Relaxed structures from a DFT study of S on P's site at the In core of the 90° Shockley partial in InP (F-43m)

They can include metastable forms and reference structures, such as a clean host or a free molecule. Learned potentials proposed many of the starting structures, and made any amorphous part.

The defect in the dipole's cell (In288P287S, charge +1), relaxed in r2SCAN:
576
Lattice="20.4103 -20.5032 0.021 22.9027 20.5032 -0.0398 0 0 16.707" pbc="T T T"
P 11.416 -10.668 0.022
P 21.137 -7.263 0.002
P 28.302 -7.265 0.001
In 8.949 -6.372 0.015
In 23.546 -6.401 0
In 30.701 -6.432 0.023
P 30.781 -3.866 0.009
P 37.692 -3.928 -0.001
P 8.847 -3.816 0.014
P 23.696 -3.84 -0.005
In 3.961 -2.98 0.006
In 18.935 -2.997 -0.004
In 1.105 0.428 0.002
In 8.184 0.403 0.037
P 36.876 2.937 -0.007
P 22.069 2.987 -0.012
In 17.446 3.932 -0.004
In 24.49 3.866 -0.014
P 24.599 6.42 -0.007
P 31.882 6.36 0.039
P 17.428 6.456 0.004
In 19.839 7.284 -0.005
In 27.021 7.267 0
In 34.306 7.251 -0.007
P 12.649 9.795 -0.014
P 19.838 9.831 0.003
P 27.052 9.827 -0.006
In 15.042 10.632 0.032
In 22.237 10.693 -0.01
In 29.472 10.684 0.008
P 22.181 13.25 -0.015
P 29.438 13.246 -0.015
In 17.392 14.029 -0.004
In 24.586 14.104 -0.021
In 19.638 17.496 -0.032
P 3.53 -0.442 0.067
In 31.866 3.782 0.113
P 15.005 13.177 0.088
In 14.49 0.543 0.188
In 33.183 -3.086 0.288
P 33.931 -0.615 0.902
In 12.011 0.614 1.483
P 36.004 -0.628 1.742
P 12.752 -3.724 1.926
In 12.671 -6.306 2.029
P 30.051 -0.499 2.006
In 25.392 0.444 1.99
In 40.846 0.45 2.039
P 11.418 3.057 2.002
In 6.751 3.897 2.033
In 9.054 7.288 2.034
In 23.224 17.512 2.049
P 22.839 20.058 2.046
P 17.623 -17.505 2.089
In 20.034 -16.647 2.094
P 19.911 -14.093 2.092
P 27.078 -14.06 2.067
In 15.029 -13.266 2.098
In 22.317 -13.241 2.091
P 15.035 -10.686 2.093
P 22.284 -10.684 2.088
P 29.446 -10.677 2.077
In 31.855 -9.897 2.089
In 10.214 -9.765 2.115
In 17.462 -9.825 2.094
In 24.683 -9.822 2.089
P 31.844 -7.361 2.093
P 17.516 -7.256 2.098
P 24.72 -7.267 2.086
P 10.229 -7.178 2.102
In 19.944 -6.409 2.092
In 27.119 -6.423 2.085
P 27.227 -3.865 2.076
P 5.219 -3.818 2.106
P 20.101 -3.847 2.097
In 36.513 -3.14 2.102
In 22.526 -2.971 2.079
In 29.623 -3.04 2.094
In 7.641 -2.919 2.141
In 15.278 -2.938 2.055
P 15.903 -0.436 2.101
P 22.95 -0.43 2.058
In 4.778 0.429 2.131
In 18.285 0.407 2.101
P 4.391 2.976 2.071
P 18.491 2.972 2.087
P 25.707 2.992 2.061
In 35.544 3.722 2.08
In 28.163 3.825 2.072
In 20.898 3.855 2.078
In 13.75 3.971 2.138
P 35.507 6.319 2.069
P 21.002 6.41 2.086
P 28.242 6.392 2.081
P 13.853 6.483 2.068
In 30.677 7.24 2.132
In 16.258 7.28 2.109
In 23.407 7.281 2.083
P 16.246 9.817 2.116
P 23.435 9.839 2.082
P 30.705 9.82 2.096
In 18.64 10.668 2.095
In 25.847 10.698 2.081
P 18.585 13.217 2.094
P 25.81 13.259 2.071
In 20.972 14.088 2.076
In 28.226 14.125 2.077
P 20.836 16.643 2.057
In 34.224 -6.537 2.223
P 7.235 -0.379 2.252
P 33.033 2.884 2.251
P 34.165 -4 2.41
In 32.353 0.417 2.652
P 12.321 -0.422 3.847
In 28.831 0.428 4.038
In 37.084 0.429 3.992
In 11.636 -2.895 4.082
P 26.447 -0.441 4.13
P 39.563 -0.436 4.056
P 14.945 2.954 4.122
P 36.848 2.972 4.149
P 7.877 3.101 4.14
In 39.288 3.84 4.13
In 10.257 3.947 4.129
P 10.258 6.484 4.118
P 24.436 16.649 4.142
In 19.638 17.528 4.134
P 21.227 -17.518 4.181
In 23.627 -16.66 4.184
P 16.275 -14.103 4.18
P 23.505 -14.106 4.18
In 25.897 -13.25 4.175
In 18.696 -13.246 4.179
P 11.42 -10.68 4.194
P 18.675 -10.686 4.177
P 25.852 -10.699 4.175
In 28.247 -9.871 4.171
In 13.833 -9.769 4.172
In 21.089 -9.833 4.177
P 21.139 -7.273 4.175
P 28.248 -7.33 4.175
P 13.859 -7.184 4.15
In 30.659 -6.594 4.188
In 16.309 -6.366 4.18
In 23.544 -6.405 4.172
In 9.028 -6.241 4.193
P 30.641 -4.071 4.167
P 37.703 -3.902 4.204
P 16.429 -3.798 4.188
P 23.687 -3.848 4.167
P 9.062 -3.633 4.198
In 3.936 -2.99 4.185
In 18.9 -2.97 4.177
In 26.092 -2.988 4.162
P 3.536 -0.448 4.175
P 19.361 -0.436 4.232
In 1.132 0.435 4.151
In 14.718 0.376 4.192
In 21.794 0.434 4.174
P 29.355 2.947 4.183
P 22.079 2.987 4.161
In 17.325 3.846 4.176
In 24.502 3.858 4.151
P 17.415 6.397 4.187
P 24.615 6.419 4.164
P 31.878 6.352 4.243
In 34.309 7.236 4.163
In 12.654 7.289 4.172
In 19.813 7.258 4.177
In 27.036 7.281 4.165
P 12.644 9.825 4.171
P 19.83 9.81 4.178
P 27.079 9.85 4.164
In 15.051 10.62 4.215
In 22.227 10.681 4.172
In 29.502 10.732 4.175
P 22.174 13.237 4.164
P 29.507 13.313 4.158
In 17.394 14.047 4.189
In 24.577 14.095 4.158
In 31.849 3.773 4.333
P 15.026 13.156 4.265
In 8.351 0.581 4.383
In 32.926 -3.124 4.489
P 32.252 -0.635 5.129
In 10.838 0.584 5.647
P 30.174 -0.633 5.95
P 36.121 -0.501 6.137
In 40.818 0.435 6.147
In 29.583 -3.127 6.24
In 25.359 0.46 6.245
P 11.436 3.031 6.176
In 13.821 3.857 6.225
In 28.127 3.856 6.243
P 13.84 6.411 6.236
In 9.065 7.277 6.224
P 25.802 13.243 6.243
In 20.973 14.097 6.249
In 28.216 14.104 6.241
P 20.833 16.655 6.226
In 23.221 17.525 6.227
P 22.848 20.074 6.194
P 17.6 -17.516 6.262
In 20.019 -16.66 6.268
P 19.901 -14.102 6.271
P 27.084 -14.068 6.274
In 22.31 -13.251 6.27
In 15.071 -13.222 6.268
P 15.051 -10.655 6.256
P 22.276 -10.692 6.268
P 29.45 -10.681 6.26
In 31.854 -9.881 6.288
In 10.216 -9.768 6.281
In 17.477 -9.813 6.263
In 24.674 -9.831 6.261
P 17.527 -7.252 6.255
P 24.706 -7.277 6.264
P 31.846 -7.341 6.299
P 10.23 -7.181 6.278
In 27.108 -6.452 6.267
In 19.952 -6.406 6.261
In 12.668 -6.302 6.261
P 27.19 -3.898 6.263
P 5.2 -3.846 6.263
P 20.104 -3.849 6.255
P 12.738 -3.715 6.265
In 22.528 -2.978 6.257
In 36.505 -3.047 6.276
In 7.61 -2.925 6.265
In 15.245 -2.92 6.302
P 6.989 -0.436 6.317
P 22.953 -0.439 6.26
In 4.62 0.424 6.298
In 18.122 0.428 6.308
P 4.384 2.982 6.257
P 18.489 2.974 6.258
P 25.686 3.004 6.251
In 20.895 3.843 6.25
In 35.636 3.845 6.279
In 6.756 3.886 6.259
P 21.004 6.402 6.26
P 28.232 6.415 6.262
P 35.555 6.405 6.254
In 16.232 7.253 6.276
In 23.408 7.27 6.252
In 30.663 7.267 6.307
P 16.243 9.798 6.298
P 23.435 9.829 6.256
P 30.7 9.84 6.27
In 18.637 10.653 6.267
In 25.847 10.684 6.253
P 18.593 13.202 6.266
In 34.235 -6.528 6.369
P 15.662 -0.381 6.416
P 33.216 2.941 6.432
P 34.189 -3.985 6.486
In 33.842 0.465 6.823
P 10.573 -0.44 8.022
In 29.128 0.436 8.192
In 37.359 0.406 8.17
In 25.895 -13.204 8.347
P 25.873 -10.655 8.35
In 28.277 -9.823 8.347
P 13.892 -7.23 8.326
In 16.332 -6.399 8.35
P 16.483 -3.843 8.346
P 23.693 -3.837 8.349
In 26.1 -2.96 8.343
In 11.267 -2.91 8.257
P 19.365 -0.453 8.344
P 39.745 -0.452 8.28
P 26.641 -0.432 8.26
In 21.769 0.44 8.329
P 36.876 2.937 8.346
P 7.937 2.979 8.323
P 22.074 2.989 8.342
P 29.387 2.977 8.311
P 15.008 3.1 8.332
In 10.294 3.891 8.277
In 17.381 3.904 8.348
In 24.491 3.867 8.34
In 39.291 3.855 8.324
P 10.257 6.437 8.301
P 24.601 6.421 8.347
In 12.656 7.247 8.325
In 19.838 7.288 8.349
In 34.305 7.252 8.346
P 12.651 9.787 8.339
P 27.054 9.828 8.348
In 22.24 10.698 8.344
P 29.439 13.247 8.339
P 22.183 13.253 8.338
In 17.392 14.029 8.349
In 24.588 14.106 8.332
P 24.454 16.662 8.315
In 19.638 17.496 8.322
P 21.22 -17.52 8.357
In 23.617 -16.658 8.363
P 16.278 -14.09 8.361
P 23.512 -14.099 8.357
In 18.699 -13.235 8.361
P 11.415 -10.668 8.375
P 18.672 -10.673 8.358
In 13.841 -9.801 8.351
In 21.088 -9.823 8.356
P 21.135 -7.261 8.356
P 28.303 -7.269 8.355
In 8.95 -6.37 8.369
In 23.544 -6.4 8.353
In 30.703 -6.436 8.376
P 30.782 -3.869 8.363
P 37.692 -3.928 8.353
P 8.85 -3.814 8.368
In 3.963 -2.979 8.36
In 18.929 -2.989 8.35
P 3.532 -0.441 8.421
In 1.107 0.428 8.356
In 8.184 0.403 8.387
P 17.447 6.445 8.358
P 31.881 6.361 8.393
In 27.022 7.268 8.353
P 19.844 9.836 8.357
In 15.042 10.631 8.385
In 29.473 10.685 8.361
P 15.006 13.177 8.441
In 14.544 0.587 8.546
In 31.864 3.782 8.467
In 33.183 -3.087 8.642
P 33.931 -0.616 9.256
In 12.054 0.587 9.809
P 36.004 -0.628 10.096
P 12.751 -3.722 10.278
In 25.389 0.446 10.344
P 17.624 -17.505 10.442
In 20.035 -16.646 10.447
P 19.911 -14.093 10.445
P 27.085 -14.063 10.421
In 22.318 -13.241 10.443
P 15.034 -10.685 10.446
P 22.285 -10.684 10.44
P 29.45 -10.685 10.431
In 31.858 -9.903 10.441
In 17.461 -9.822 10.449
In 24.683 -9.822 10.441
P 31.846 -7.365 10.447
P 24.72 -7.267 10.438
In 19.942 -6.405 10.446
In 27.119 -6.423 10.437
In 12.67 -6.302 10.382
P 27.227 -3.864 10.428
In 22.523 -2.969 10.434
In 29.623 -3.041 10.446
In 15.276 -2.934 10.411
P 30.051 -0.5 10.359
P 22.947 -0.428 10.411
In 40.846 0.45 10.393
P 4.396 2.977 10.425
P 11.431 3.032 10.368
P 18.512 2.98 10.432
P 25.705 2.993 10.418
In 35.543 3.722 10.433
In 28.161 3.825 10.427
In 6.758 3.895 10.386
In 13.788 3.941 10.392
In 20.904 3.858 10.434
P 35.506 6.319 10.422
P 21.009 6.413 10.437
P 28.242 6.392 10.436
P 13.846 6.473 10.434
In 9.066 7.277 10.383
In 16.248 7.271 10.44
In 23.41 7.284 10.437
P 23.438 9.842 10.435
P 30.705 9.821 10.45
In 18.638 10.668 10.445
In 25.849 10.7 10.435
P 18.585 13.218 10.447
P 25.811 13.26 10.425
In 20.972 14.089 10.429
In 28.228 14.127 10.43
P 20.837 16.644 10.411
In 23.224 17.513 10.402
P 22.84 20.059 10.4
In 15.029 -13.265 10.451
In 10.214 -9.765 10.469
P 17.514 -7.253 10.455
P 10.23 -7.178 10.455
P 5.221 -3.816 10.46
P 20.097 -3.843 10.451
In 36.513 -3.14 10.456
In 7.644 -2.918 10.493
P 15.909 -0.445 10.466
In 4.782 0.43 10.485
In 18.281 0.423 10.458
In 30.676 7.24 10.486
P 16.247 9.813 10.468
In 34.224 -6.538 10.575
P 7.238 -0.379 10.606
P 33.032 2.885 10.604
P 34.165 -4.001 10.763
In 32.352 0.417 11.004
P 12.316 -0.427 12.202
In 37.083 0.429 12.345
In 11.639 -2.896 12.437
P 39.563 -0.436 12.409
In 28.831 0.428 12.391
P 21.228 -17.518 12.534
In 23.628 -16.66 12.536
P 16.275 -14.103 12.532
P 23.505 -14.107 12.532
In 25.898 -13.251 12.524
In 18.696 -13.246 12.532
P 11.42 -10.679 12.548
P 18.675 -10.686 12.53
P 25.853 -10.7 12.527
In 28.247 -9.871 12.52
In 13.833 -9.768 12.525
In 21.089 -9.833 12.529
P 21.14 -7.273 12.527
P 28.248 -7.331 12.527
P 13.859 -7.182 12.504
In 30.659 -6.594 12.539
In 16.307 -6.362 12.539
In 23.544 -6.405 12.524
In 9.028 -6.242 12.546
P 30.641 -4.071 12.519
P 16.426 -3.792 12.55
P 23.687 -3.848 12.519
In 3.937 -2.99 12.537
In 18.898 -2.968 12.533
In 26.092 -2.987 12.514
P 3.539 -0.447 12.529
P 26.447 -0.441 12.482
In 1.133 0.434 12.505
In 14.709 0.381 12.538
In 21.796 0.435 12.53
P 29.355 2.947 12.537
P 14.942 2.958 12.468
P 22.079 2.988 12.522
P 36.848 2.972 12.502
P 7.882 3.104 12.5
In 17.322 3.845 12.501
In 39.288 3.84 12.483
In 10.272 3.932 12.465
In 24.502 3.858 12.511
P 17.415 6.397 12.527
P 24.615 6.42 12.519
P 10.26 6.473 12.476
In 34.309 7.237 12.517
In 12.651 7.29 12.515
In 19.812 7.258 12.522
In 27.036 7.282 12.52
P 12.644 9.825 12.53
P 19.83 9.81 12.529
P 27.079 9.85 12.518
In 22.226 10.681 12.523
In 29.502 10.732 12.529
P 22.174 13.237 12.517
P 29.507 13.313 12.512
In 17.394 14.047 12.541
In 24.577 14.095 12.511
P 24.436 16.649 12.495
In 19.637 17.528 12.487
P 37.703 -3.902 12.558
P 9.063 -3.634 12.552
P 19.363 -0.434 12.587
P 31.878 6.352 12.597
In 15.05 10.62 12.561
P 15.026 13.156 12.618
In 8.348 0.585 12.736
In 31.849 3.773 12.687
In 32.926 -3.124 12.842
P 32.253 -0.635 13.481
In 10.835 0.565 13.999
P 30.174 -0.633 14.302
P 36.121 -0.501 14.49
In 40.817 0.435 14.5
P 11.432 3.016 14.549
In 13.776 3.9 14.486
P 22.848 20.074 14.547
P 17.599 -17.516 14.615
In 20.018 -16.66 14.62
P 19.9 -14.103 14.623
P 27.079 -14.066 14.628
In 22.309 -13.251 14.621
In 15.071 -13.222 14.621
P 15.052 -10.655 14.609
P 22.276 -10.692 14.621
P 29.447 -10.677 14.612
In 31.85 -9.875 14.64
In 10.217 -9.769 14.635
In 17.478 -9.815 14.616
In 24.674 -9.831 14.612
P 17.529 -7.254 14.609
P 24.706 -7.277 14.616
P 10.23 -7.181 14.631
In 27.107 -6.451 14.618
In 19.954 -6.408 14.614
In 12.669 -6.304 14.617
P 20.107 -3.851 14.606
P 27.19 -3.898 14.614
P 5.199 -3.847 14.616
P 12.737 -3.716 14.623
In 29.583 -3.127 14.593
In 22.531 -2.98 14.61
In 36.506 -3.048 14.629
In 7.609 -2.928 14.616
P 22.958 -0.441 14.614
In 25.364 0.459 14.599
P 4.382 2.981 14.612
P 18.467 2.971 14.605
P 25.688 3.003 14.608
In 20.889 3.844 14.606
In 35.637 3.845 14.632
In 6.752 3.888 14.611
In 28.129 3.856 14.598
P 13.845 6.428 14.603
P 20.997 6.402 14.611
P 28.232 6.415 14.616
P 35.556 6.405 14.608
In 9.057 7.283 14.567
In 16.242 7.262 14.608
In 23.406 7.269 14.605
P 16.242 9.803 14.65
P 23.432 9.827 14.609
P 30.7 9.84 14.624
In 18.638 10.654 14.617
In 25.845 10.683 14.606
P 18.593 13.202 14.62
P 25.801 13.242 14.597
In 20.973 14.097 14.602
In 28.216 14.103 14.594
P 20.832 16.655 14.579
In 23.221 17.524 14.58
P 31.844 -7.337 14.653
In 34.235 -6.527 14.721
In 15.24 -2.913 14.663
P 6.992 -0.437 14.673
In 4.621 0.423 14.653
In 18.132 0.419 14.664
In 30.664 7.266 14.661
P 34.189 -3.985 14.839
P 15.66 -0.356 14.774
P 33.217 2.94 14.786
In 33.843 0.465 15.176
P 10.58 -0.441 16.387
In 29.131 0.435 16.545
In 37.359 0.405 16.523
In 11.264 -2.919 16.616
P 39.745 -0.452 16.633
P 26.645 -0.434 16.614
In 10.274 3.917 16.62
P 21.217 -17.521 16.711
In 23.613 -16.658 16.715
P 16.278 -14.09 16.714
P 23.509 -14.099 16.71
In 18.699 -13.237 16.714
In 25.89 -13.201 16.7
P 18.673 -10.675 16.711
P 25.871 -10.653 16.703
In 13.842 -9.803 16.705
In 21.089 -9.825 16.709
In 28.273 -9.819 16.699
P 13.893 -7.231 16.68
In 16.333 -6.4 16.702
P 16.486 -3.843 16.698
In 26.102 -2.962 16.696
P 19.373 -0.46 16.697
In 21.778 0.436 16.682
P 7.932 2.98 16.678
P 29.39 2.976 16.665
S 14.995 3.162 16.684
In 39.291 3.854 16.678
P 10.245 6.454 16.654
In 12.64 7.261 16.68
P 24.452 16.66 16.668
